DFT results

With HSE03, we obtain for FeAu2In (space group Pmmm) (+3% uniaxial strain along [100], other dimensions held) a theoretical band gap Eg of 0.00 eV. With LDA, we obtain for Sn2SiGe5C2 (space group Cm) a DOS within ~0.2 eV of EF of 0.086 states/eV per atom.